{"compound": "4-layer stack of WSi2N4 in AbBcBbA CaAbAaC AbBcBbA BcCaCcB stacking", "system": "site order: bottom to top, uppercase = anion", "method": "HSE06 on r²SCAN+rVV10 geometries", "remark": "not checked against measurements", "layer-resolved CBM weight (layer 1, numbered bottom to top) [%]": 0.00, "layer-resolved CBM weight (layer 2, numbered bottom to top) [%]": 0.00, "layer-resolved CBM weight (layer 3, numbered bottom to top) [%]": 0.00, "layer-resolved CBM weight (layer 4, numbered bottom to top) [%]": 100}